compound & symmetry & system & method & result \\
\hline
GeW$_{7}$Si$_{16}$O$_{48}$ & No. 5 & - & r2SCAN+U & atomic volume 12.1 Å3/atom \\
HfPtZn$_{2}$ intermetallic & No. 63 & - & r²SCAN & surface energy γ of the lowest-energy face in its most stable termination 1.21 J m⁻² \\
manganese cobalt silicide Mn$_{3}$Co$_{4}$Si & No. 139 & (100) surface plane & r²SCAN & E$_{surf}$ 2.40 J m⁻² \\
Bi3InS6 & R3m & - & r2SCAN+rVV10 & shear modulus of elasticity 17 GPa; Young's modulus E 43 GPa \\
cadmium vanadium oxide CdVO$_{3}$ & No. 62 & - & r²SCAN & bulk modulus K 94 GPa \\
MgRuB & Fddd & - & r2SCAN+rVV10 & ΔE$_{f}$ -0.26 eV per atom \\
titanium aluminum nitride Ti$_{3}$AlN & No. 63 & (010) surface plane & LDA & E$_{surf}$ 2.43 J m⁻² \\
gallium aluminum antimonide GaAlSb$_{2}$ & No. 160 & - & r2SCAN+rVV10 & formation energy E$_{f}$ of the most favorable swap defect between two different elements 0.00 eV \\